Calculated properties

1. amorphous SiO2 with 4.1 OH per nm², band of the Mo-Cl stretch of Cl bonded to Mo (one mode per cell) at the reacting site after the step O-H* + O-MoCl4* → (O)2MoCl3* + HCl (earlier: MoCl5 binds at O-H and loses Cl as HCl), 1.5 nm² cell: DFT (PBEsol) (remark: such values missed their lab check in r2SCAN+rVV10; one small patch, and a learned potential made the glass; another conformer than in r2SCAN+rVV10; the product may have lower forms; less sure, as it couples to atoms that were held) harmonic wavenumber 393 cm-1
2. pristine β-Si$_{3}$N$_{4}$(0001), band of the rock of CH3 bonded to C (mixed with the rock of CH2 bonded to C and N; the 3rd highest in wavenumber of 3 such; one mode per cell) at the reacting site after the step Hf(NEtMe)4 → Hf(NEtMe)3* + NEtMe*, 1.5 nm² cell: r2SCAN+rVV10 (remark: such values missed their lab check in r2SCAN+rVV10; the product may have lower forms) harmonic wavenumber 794 cm-1, harmonic wavenumber with D in place of H 586 cm-1
3. otherwise H-covered Si(111), band of the antisymmetric Si-H stretch of SiH2 bonded to Cl and Si (one mode per cell) at the reacting site after the step SiH2Cl2(g) → SiH2Cl* + Cl* (at two neighbouring top atoms (bare Si and bare Si)), 1.2 nm² cell: DFT (PBEsol) (remark: the product may have lower forms) harmonic wavenumber 2152 cm-1
4. bare Mo(110) surface, band of the antisymmetric stretch of H bonded to Mo and Si (mixed with the symmetric stretch of H bonded to Mo and Si; 2 modes per cell) at the reacting site after the step SiH4 → SiH3* + H*, 1.1 nm² cell: r2SCAN+rVV10 (remark: such values missed their lab check in r2SCAN+rVV10; the product may have lower forms) harmonic wavenumber (intensity-weighted mean) 1042 cm-1, harmonic wavenumber with D in place of H 748 cm-1
5. cubic yttria in Ia$\bar{3}$, #206, Si at the Y position complexed with interstitial H (Si$_{\mathrm{Y}}$–H$_{\mathrm{i}}$), charge 0, C3 symmetry, local vibrational mode: the 2nd highest of 4, a bend or wag of H across its bond to Si, 2-fold degenerate: HSE06 at r2SCAN's lattice (remark: the structure may be metastable in r2SCAN) harmonic wavenumber 915 cm-1
6. bare Ru(0001) surface, band of the symmetric Ru-N stretch of N bonded to two C and two Ru (mixed with the motion of the slab's own bonds; one mode per cell) at the reacting site after the step SiMe3* → SiMe2* + Me* (earlier: SiMe3(NMe2) dissociates at its bond to NMe2), 1.0 nm² cell: rev-vdW-DF2 (remark: such values missed their lab check in r2SCAN+rVV10; the product may have lower forms) harmonic wavenumber 304 cm-1
7. hydroxyl-covered (0001) face of alpha-Al$_{2}$O$_{3}$ with 15.3 bridged OH groups/nm², band of the Ru-C stretch of C bonded to three C and Ru (mixed with the antisymmetric Ru-C stretch of CH bonded to two C and Ru; one mode per cell) at the reacting site after the step O-H* + Ru(EtCp)2 → O-Ru(EtCp)* + EtCpH, 1.4 nm² cell: r2SCAN+rVV10 (remark: such values missed their lab check in r2SCAN+rVV10; the product may have lower forms) harmonic wavenumber 448 cm-1, harmonic wavenumber with D in place of H 421 cm-1
8. Ir(111) surface with a (2×2) overlayer of O in fcc hollows at 0.25 ML coverage, band of the bend of CH bonded to two C and Ru (mixed with the twist of CH2 bonded to two C; C-C stretch of CH bonded to two C and Ru; the 3rd highest in wavenumber of 6 such; 5 modes per cell) at the reacting site after the step Ru(EtCp)2 → C14H17Ru* + H* (Ru(EtCp)2 dissociates at a C-H bond of an ethyl's CH3), 1.0 nm² cell: rev-vdW-DF2 (remark: such values missed their lab check in r2SCAN+rVV10; the product may have lower forms) harmonic wavenumber (intensity-weighted mean) 1214 cm-1
9. hexagonal lanthana in P$\bar{3}$m1, #164, N at the O position complexed with a La vacancy (N$_{\mathrm{O}}$–V$_{\mathrm{La}}$), charge +2, at a 4-fold site of O, C1 symmetry, local vibrational mode: the 2nd highest of 3, mainly a stretch of O-N: DFT (r2SCAN) (remark: its lab check passed, but had no case like this) harmonic wavenumber 1194 cm-1, harmonic wavenumber (¹⁵N in place of ¹⁴N at the defect's N) 1169 cm-1, harmonic wavenumber (¹⁸O in place of ¹⁶O at an O 1.27 Å from the defect's N) 1173 cm-1